First-principles data

1. Si in place of one Ir atom 3.8 Å below the Ir(100) surface: rev-vdW-DF2 (remark: the real surface reconstructs, unlike this one) height of Si above the clean surface's top atoms -3.81 Å, displacement of Si from the lattice site 0.04 Å, distance from Si to the nearest Ir 2.68 Å, Bader charge of Si 0.86 e, largest displacement of a host atom 0.03 Å
2. Si in place of one Ti atom 1.3 Å below the Si-terminated C49-TiSi2(021) surface, axes a < c < b, Si relaxes off the site: rev-vdW-DF2 (remark: the real surface would probably be partly covered by its own adatoms) height of Si above the clean surface's top atoms 0.23 Å, displacement of Si from the lattice site 1.56 Å, distance from Si to the nearest Si 2.37 Å, Bader charge of Si 0.07 e, largest displacement of a host atom 0.25 Å
3. Si in place of one Mo atom 1.7 Å below the Si-terminated hexagonal MoSi2(10-11) surface, Si shifts off the site during geometry optimization: rev-vdW-DF2 height of Si above the clean surface's top atoms -0.10 Å, displacement of Si from the lattice site 1.80 Å, distance from Si to the nearest Si 2.38 Å, distance from Si to the nearest Mo 2.60 Å, Bader charge of Si 0.08 e, largest displacement of a host atom 0.41 Å
4. Si in place of one Nb atom 1.2 Å below the Si-terminated NbSi2(10-12) surface, Si relaxes off the site: rev-vdW-DF2 height of Si above the clean surface's top atoms 0.02 Å, displacement of Si from the lattice site 2.06 Å, distance from Si to the nearest Si 2.29 Å, distance from Si to the nearest Nb 2.56 Å, Bader charge of Si -0.11 e, largest displacement of a host atom 1.12 Å
5. Si-doped Al(111) (one substitutional dopant, site 2.4 Å below the surface): rev-vdW-DF2 height of Si above the clean surface's top atoms -2.46 Å, displacement of Si from the lattice site 0.07 Å, distance from Si to the nearest Al 2.77 Å, Bader charge of Si -1.28 e, largest displacement of a host atom 0.08 Å
6. substitutional Si at the Ir site 2.3 Å below the Al/Ir-terminated IrAl(110) surface: rev-vdW-DF2 (remark: metastable, as a structure with a displaced host atom lies lower) height of Si above the clean surface's top atoms -1.65 Å, displacement of Si from the lattice site 0.76 Å, distance from Si to the nearest Ir 2.43 Å, distance from Si to the nearest Al 2.60 Å, Bader charge of Si 0.24 e, largest displacement of a host atom 0.59 Å
7. atomic Si on the Al-terminated θ-CuAl2(001) surface, 1.4 Si atoms/nm², most stable site: rev-vdW-DF2 height of Si above the clean surface's top atoms 1.37 Å, distance from Si to the nearest Cu 2.49 Å, distance from Si to the nearest Al 2.58 Å, Bader charge of Si -1.33 e
8. Si in place of one Ru atom 3.9 Å below the stepped Ru(10-15) surface: rev-vdW-DF2 height of Si above the clean surface's top atoms -3.88 Å, displacement of Si from the lattice site 0.01 Å, distance from Si to the nearest Ru 2.64 Å, Bader charge of Si 0.39 e, largest displacement of a host atom 0.04 Å